First-principles data

[HSE06 hybrid DFT] rock-salt PbSe [Fm-3m], As on Se's site: transition level above valence band (0/-1) = 0.00 eV, transition level below conduction band (0/-1) = 0.72 eV
[HSE06 hybrid DFT] monoclinic BiMgVO5 [P21/c], bismuth vacancy (remark: further charges may be stable): transition level above valence band (-1/-3) = 1.78 eV, transition level below conduction band (-1/-3) = 2.62 eV
[r²SCAN with HSE06 band edges] monoclinic CuBSeS [Cc], hydrogen in an interstitial position: transition level above valence band (+1/-1) = 0.70 eV, transition level below conduction band (+1/-1) = 1.68 eV
[HSE06 hybrid DFT] perovskite calcium zirconium sulfide, chlorine dopant on a sulfur site, Wyckoff 4c, x = 0.46, y = 0.25, z = 0.63: transition level above valence band (+1/0) = 2.03 eV, transition level below conduction band (+1/0) = 0.00 eV
[HSE06 hybrid DFT] orthorhombic zirconium(IV) oxide (ZrO2) [Pca21], chromium dopant on a zirconium site: transition level above valence band (+2/+1) = 0.41 eV, transition level below conduction band (+2/+1) = 5.10 eV, transition level above valence band (+1/0) = 1.12 eV, transition level below conduction band (+1/0) = 4.38 eV, transition level above valence band (0/-1) = 1.69 eV, transition level below conduction band (0/-1) = 3.82 eV
[PBE0] orthorhombic hafnium(IV) oxide (HfO2) [Pca21], strontium-tantalum pair (Sr_Hf–Ta_Hf): transition level above valence band (-1/-2) = 5.37 eV
[PBE0] monoclinic hafnium zirconate (HfZrO4) [Pc], magnesium-tungsten pair (Mg_Hf–W_Hf), ordered mixed crystal (remark: the host may rearrange around Mg_Hf–W_Hf(+3); the host may rearrange around Mg_Hf–W_Hf(+2)): transition level above valence band (+3/+2) = 0.96 eV
[HSE06 hybrid DFT] LaZnPO [P4/nmm], P vacancy (remark: further charges may be stable): transition level above valence band (+1/0) = 1.43 eV, transition level below conduction band (+1/0) = 0.00 eV
[HSE06 hybrid DFT] orthorhombic Rb2ZnH4 [Pnma], copper dopant on a zinc site: transition level above valence band (+1/0) = 2.56 eV, transition level below conduction band (+1/0) = 2.63 eV, transition level above valence band (0/-1) = 2.76 eV, transition level below conduction band (0/-1) = 2.44 eV
[DD-RSH-CAM] K2UO4 [I4/mmm], interstitial H: transition level above valence band (+1/0) = 3.00 eV, transition level below conduction band (+1/0) = 3.22 eV
[r²SCAN+rVV10 with HSE06 band edges] monoclinic CdZn2Te3 [Cc], tellurium on the cadmium site: transition level above valence band (-1/-2) = 1.50 eV, transition level below conduction band (-1/-2) = 0.51 eV
[HSE06 hybrid DFT] chalcopyrite zinc silicon diphosphide [I-42d], arsenic dopant on a silicon site: transition level above valence band (+1/0) = 1.56 eV, transition level below conduction band (+1/0) = 0.42 eV, transition level above valence band (0/-1) = 1.94 eV, transition level below conduction band (0/-1) = 0.05 eV
[r²SCAN+rVV10 with HSE06 band edges] monoclinic Na3NdSc2Te6 [C2/m], magnesium dopant on a scandium site (remark: 4f levels left out): transition level above valence band (0/-1) = 0.02 eV, transition level below conduction band (0/-1) = 1.49 eV
[HSE06 hybrid DFT] LiNbO3-type zinc tin trioxide, tin on the zinc site (remark: further charges may be stable): transition level above valence band (+2/+1) = 3.09 eV, transition level below conduction band (+2/+1) = 0.05 eV, transition level above valence band (+1/0) = 3.13 eV, transition level below conduction band (+1/0) = 0.01 eV
[r²SCAN with HSE06 band edges] Hf3SiO8 [I-42m], N on O's site, site 8i at 0.2 0.2 0.42: transition level above valence band (+3/+2) = 1.19 eV, transition level below conduction band (+3/+2) = 5.12 eV, transition level above valence band (0/-1) = 1.92 eV, transition level below conduction band (0/-1) = 4.39 eV
[DD-RSH-CAM] MgZn3Se4 [I-42m], interstitial H: transition level above valence band (+1/-1) = 2.21 eV, transition level below conduction band (+1/-1) = 1.18 eV
[r²SCAN with HSE06 band edges] hexagonal lanthanum fluoroselenide (LaSeF) [P63/mmc], selenium vacancy (remark: further charges may be stable): transition level above valence band (+2/+1) = 2.30 eV, transition level below conduction band (+2/+1) = 0.33 eV
[DD-RSH-CAM] chalcopyrite copper aluminum selenide, hydrogen in an interstitial position (remark: further charges may be stable): transition level above valence band (+1/-1) = 1.39 eV, transition level below conduction band (+1/-1) = 1.65 eV
[HSE06 hybrid DFT] monoclinic stannic selenite (Sn(SeO3)2) [P21/c], aluminum dopant on a tin site (remark: further charges may be stable): transition level above valence band (0/-1) = 0.61 eV, transition level below conduction band (0/-1) = 4.34 eV
[r²SCAN with HSE06 band edges] rhombohedral Ba6SrZr(BO3)6 [R-3], lithium dopant on a strontium site (remark: further charges may be stable): transition level above valence band (0/-1) = 1.52 eV, transition level below conduction band (0/-1) = 4.36 eV
[HSE06 hybrid DFT] monoclinic Cu2HgSnTe2Se2 [C2], copper vacancy: transition level above valence band (0/-1) = 0.04 eV, transition level below conduction band (0/-1) = 0.33 eV
[r²SCAN with HSE06 band edges] rhombohedral Bi3InO6 [R-3], native bismuth interstitial (remark: further charges may be stable): transition level above valence band (+5/+3) = 0.96 eV, transition level below conduction band (+5/+3) = 2.42 eV, transition level above valence band (+3/+1) = 1.84 eV, transition level below conduction band (+3/+1) = 1.55 eV
[r²SCAN with HSE06 band edges] tetragonal BeZnSn2As4 [I-4], lithium dopant on a zinc site: transition level above valence band (0/-1) = 0.03 eV, transition level below conduction band (0/-1) = 1.12 eV
[HSE06 hybrid DFT] α-phosphorus(V) nitride [C2/c], silicon dopant on a nitrogen site, 8f site, fractional coordinates 0.14, 0.36, 0.9: transition level above valence band (0/-1) = 1.65 eV, transition level below conduction band (0/-1) = 3.41 eV
[r²SCAN+rVV10 with HSE06 band edges] rhombohedral MgCdTe2 [R3m], nitrogen dopant on a tellurium site, Wyck. 3a, frac. coords. 0 0 0.37: transition level above valence band (0/-1) = 0.11 eV, transition level below conduction band (0/-1) = 2.11 eV
[HSE06 hybrid DFT] wurtzite aluminium nitride [P63mc], gallium-vacancy pair (Ga_Al–V_N) (remark: at or just beyond a band edge in HSE06): transition level above valence band (-2/-3) = 5.83 eV, transition level below conduction band (-2/-3) = -0.23 eV
[r2SCAN meta-GGA] 4H-carborundum, aluminum-hydrogen pair (Al_Si–H_i): transition level above valence band (0/-2) = 2.15 eV
[r²SCAN with HSE06 band edges] tetragonal zircon bismuth vanadium tetraoxide [I41/amd], hydrogen in an interstitial position (remark: further charges may be stable): transition level above valence band (+1/0) = 2.76 eV, transition level below conduction band (+1/0) = 0.98 eV
[HSE06 hybrid DFT] lakargiite (calcium zirconium trioxide), iron dopant on a zirconium site: transition level above valence band (-1/-2) = 3.81 eV, transition level below conduction band (-1/-2) = 1.85 eV
[r²SCAN+rVV10 with HSE06 band edges] cubic La3Cu3Bi4 [I-43d], magnesium dopant on a copper site: transition level above valence band (+1/0) = 0.53 eV, transition level below conduction band (+1/0) = 0.01 eV
[HSE06 hybrid DFT] triclinic NaPr(SeO4)2 [P-1], nitrogen dopant on an oxygen site, site multiplicity 2, Wyckoff letter i, coordinates 0.27, 0.8, 0.98 (remark: further charges may be stable; 4f levels left out): transition level above valence band (0/-1) = 3.68 eV, transition level below conduction band (0/-1) = 2.10 eV
[HSE06 hybrid DFT] monoclinic Rb2Bi2(SeO3)3F2 [Cm], fluorine on the oxygen site, Wyck. 2a, frac. coords. 0.94 0 0.42 (remark: further charges may be stable): transition level above valence band (+1/0) = 2.45 eV, transition level below conduction band (+1/0) = 2.07 eV, transition level above valence band (0/-1) = 2.68 eV, transition level below conduction band (0/-1) = 1.85 eV